r2SCAN+rVV10//rev-vdW-DF2 predicts that the reaction Co(CO)3(NO)* → Co(CO)3* + NO* on Co/Si-terminated CoSi(100) precovered with 6.8 Cl per nm² (1.17 nm² cell) (remark: the same calculation in rev-vdW-DF2 missed its lab check on clean surfaces' barriers; the surface itself rearranges; the layer rearranges into a higher form than its reference, and a lower one may exist; the slab's lower magnetic state isn't used; the clean surface's value is doubtful) has a change in apparent activation energy relative to the clean surface, both measured from the gas phase of 2.06 eV.
r2SCAN+rVV10//rev-vdW-DF2 gives the reaction SiH2Cl2* → SiH2Cl* + Cl* on Ni/Si-terminated NiSi(111) precovered with 1.9 acac per nm² (1.54 nm² cell, acac: acetylacetonate) (remark: the same calculation in rev-vdW-DF2 missed its lab check on clean surfaces' barriers; it binds differently on the clean surface; the clean surface's cell may differ in width; the clean surface's value is doubtful) a change in apparent activation energy relative to the clean surface, both measured from the gas phase of -0.37 eV.
rev-vdW-DF2 predicts that (CH3)3CNH2* decomposition to CH3C(CH2)(CH3)NH2* + H* over Ru(0001) in the presence of coadsorbed ethylcyclopentadienyl (EtCp) at 1.9 nm⁻² (A = 1.59 nm²) (remark: this method missed its lab check on clean surfaces' barriers; the clean surface's cell may differ in width) has a change in apparent activation energy relative to the clean surface, both measured from the gas phase of 0.49 eV.
RPBE//rev-vdW-DF2 gives MoF6(ads) → MoF5(ads) + F(ads) on Mo(110) at a F precoverage of 10.7 nm⁻² (A = 1.12 nm²) (remark: the layer has a lower arrangement that the search missed; the layer rearranges into a higher form than its reference, and a lower one may exist; DFT didn't follow the whole path; the clean surface's value is doubtful) a change in apparent activation energy relative to the clean surface, both measured from the gas phase of 1.08 eV.
rev-vdW-DF2 predicts that the reaction SiH2I2* → SiHI2* + H* on Si-terminated CoSi2(111) precovered with 4.0 (Cp) per nm² (A = 1.49 nm²) (remark: this method missed its lab check on clean surfaces' barriers; the clean surface's cell may differ in width; the clean surface's value is doubtful) has a change in apparent activation energy relative to the clean surface, both measured from the gas phase of 0.57 eV.
r2SCAN+rVV10//rev-vdW-DF2 predicts that the reaction Ni(CO)4* → Ni(CO)3* + CO* on Al/Ni-terminated NiAl(110) precovered with 6.4 CO per nm² (0.94 nm² cell) (remark: the same calculation in rev-vdW-DF2 missed its lab check on clean surfaces' barriers; it binds differently on the clean surface) has a change in apparent activation energy relative to the clean surface, both measured from the gas phase of 0.36 eV.
rev-vdW-DF2 gives the reaction CH2* → CH* + H* on Ir(111) precovered with 3.9 C per nm² (1.03 nm² cell) (remark: this method missed its lab check on clean surfaces' barriers; the search may have missed a lower arrangement of the layer; the clean surface's value is doubtful) a change in apparent activation energy relative to the clean surface, both measured from the gas phase of 0.27 eV.
optB88-vdW//rev-vdW-DF2 predicts that the dissociation of adsorbed NH3 into adsorbed NH2 and H on Rh(111) with 1.3 preadsorbed Cp ligands per nm² (A = 1.57 nm²) (remark: the same calculation in rev-vdW-DF2 missed its lab check on clean surfaces' barriers; the clean surface's cell may differ in width) has a change in apparent activation energy relative to the clean surface, both measured from the gas phase of 0.09 eV.
r2SCAN+rVV10//rev-vdW-DF2 gives the reaction RhH(PF3)4* → RhH(PF3)3* + PF3* on Si-terminated MnP-type RhSi(011) (axes b < a < c) precovered with 5.1 I per nm² (1.58 nm² cell) (remark: the same calculation in rev-vdW-DF2 missed its lab check on clean surfaces' barriers; the layer rearranges into a higher form than its reference, and a lower one may exist; the search may have missed a lower arrangement of the layer; the clean surface was searched harder than the layer; it binds differently on the clean surface) a change in apparent activation energy relative to the clean surface, both measured from the gas phase of 0.81 eV.
rev-vdW-DF2 predicts that the reaction SiCl* + H* → HCl* + Si* on Si-terminated tetragonal MoSi2(112) precovered with 14.5 O per nm² (A = 1.24 nm²) (remark: this method missed its lab check on clean surfaces' barriers; the layer has a lower arrangement that the search missed; the barrier may be too high, as the path starts above the reactants' lowest state; the surface itself rearranges; the layer rearranges into a higher form than its reference, and a lower one may exist; may include a further rebuilding of the surface) has a change in apparent activation energy relative to the clean surface, both measured from the gas phase of 2.64 eV.
RPBE//rev-vdW-DF2 gives the reaction Al(Me-amd)(CH3)* → Al(Me-amd)* + CH3* on Al-terminated θ-CuAl2(001) precovered with 8.2 N per nm² (1.46 nm² cell, Me-amd: N,N'-dimethylacetamidinate) (remark: the saddle has no imaginary mode on a rigid slab; the surface itself rearranges; the search may have missed a lower arrangement of the layer; may include a further rebuilding of the surface; it binds differently on the clean surface) a change in apparent activation energy relative to the clean surface, both measured from the gas phase of 0.59 eV.
r2SCAN+rVV10//rev-vdW-DF2 gives the reaction SiH2I2* → SiH2I* + I* on Si-terminated PtSi(011) (axes b < a < c) precovered with 6.3 Cl per nm² (A = 1.58 nm²) (remark: the same calculation in rev-vdW-DF2 missed its lab check on clean surfaces' barriers; the barrier may be too high, as the path starts above the reactants' lowest state; the layer rearranges into a higher form than its reference, and a lower one may exist; it binds differently on the clean surface) a change in apparent activation energy relative to the clean surface, both measured from the gas phase of 1.69 eV.
r2SCAN+rVV10//rev-vdW-DF2 gives the reaction Ir(CH2CHCH2)3* → Ir(CH2CHCH2)2(CH2CHCH)* + H* on Al/Ir-terminated IrAl(110) precovered with 2.8 CH2CHCH2 per nm² (1.79 nm² cell) (remark: the same calculation in rev-vdW-DF2 missed its lab check on clean surfaces' barriers; the clean surface was searched harder than the layer; it binds differently on the clean surface) a change in apparent activation energy relative to the clean surface, both measured from the gas phase of 0.21 eV.
optB88-vdW//rev-vdW-DF2 predicts that the reaction Si2H6* → SiH3SiH2* + H* on Si-terminated C54-TiSi2(111) precovered with 10.3 Cl per nm² (1.36 nm² cell) (remark: the same calculation in rev-vdW-DF2 missed its lab check on clean surfaces' barriers; the layer has a lower arrangement that the search missed; the barrier may be too high, as the path starts above the reactants' lowest state; the surface itself rearranges; counts from the reactant's rearranged layer; the top may be too high, as its layer is in a higher form than the reactant's; may include a further rebuilding of the surface; it binds differently on the clean surface) has a change in apparent activation energy relative to the clean surface, both measured from the gas phase of 1.72 eV.
rev-vdW-DF2 gives the reaction Al(CH3)3* → Al(CH3)2* + CH3* on Al/Sc-terminated Al3Sc(111) precovered with 8.6 Cl per nm² (A = 1.16 nm²) (remark: this method missed its lab check on clean surfaces' barriers; it binds differently on the clean surface) a change in apparent activation energy relative to the clean surface, both measured from the gas phase of 1.42 eV.
rev-vdW-DF2 gives the reaction AlH3(N(CH3)3)* → AlH2(N(CH3)3)* + H* on Al-terminated RuAl(100) precovered with 2.5 acac per nm² (1.61 nm² cell, acac: acetylacetonate) (remark: this method missed its lab check on clean surfaces' barriers; the clean surface's cell may differ in width) a change in apparent activation energy relative to the clean surface, both measured from the gas phase of 0.51 eV.
rev-vdW-DF2 gives the reaction SiH4* → SiH3* + H* on Ni-terminated δ-Ni2Si(100) (axes b < a < c) precovered with 1.9 (EtCp) per nm² (A = 1.57 nm²) (remark: this method missed its lab check on clean surfaces' barriers; the clean surface's cell may differ in width; the top lies below the separated reactants or products) a change in apparent activation energy relative to the clean surface, both measured from the gas phase of 0.31 eV.